DFT-r2SCAN run on BaLa2ZnO5 in I4/mcm finished: formation energy from the elements = -3.07 eV/atom
rev-vdW-DF2 run on TlPb2S2F in I4/mmm finished: calculated Eg = 1.04 eV
r2SCAN+rVV10 run on O2S3Sb2Sr2 in No. 15 finished: mean atomic volume = 22.0 Å³/atom
r2SCAN+rVV10 run on AsSe3Tl3 in No. 160 finished: maximum eigenvalue of the hole effective-mass tensor = 1.23 m_0, vertical energy spacing from the valence band edge to the next band below = 0.00 eV, minimum interband spacing to the next-higher band over near-edge electron states = 0.95 eV, closest approach in energy of the top valence band to the next lower band around the VBM = 0.00 eV
DFT-r2SCAN run on CaO4Rb2Sn in No. 11 finished: calculated Eg^dir = 3.27 eV
DFT-r2SCAN run on BaAcPt2Sb2 in P-3m1 finished: resistivity ρ at 300 K = 28.4 μΩ cm
r2SCAN+rVV10 run on LiCaAs in P4/nmm finished: formation energy from the elements = -1.22 eV/atom
HSE06+D3 run on CuSi2P3 in Imm2 finished: formation energy from the elements = -0.25 eV/atom
DFT-r2SCAN run on F6Na3Y in No. 146 (remark: without LO-TO splitting) finished: ω_max(Γ) = 458 cm-1
DFT-r2SCAN run on Li6Zr2O7 in C2/c finished: crystallographic density Dx = 3.57 g/cc, energy relative to the most stable decomposition products = -14 meV/atom, cohesion energy = 5.49 eV/atom
DFT-r2SCAN run on ThOs2Al in R-3m finished: formation energy from the elements = -0.36 eV/atom
DFT-r2SCAN run on Cu3KSe2 in No. 12 finished: magnetic moment per atom = 0.00 μB/atom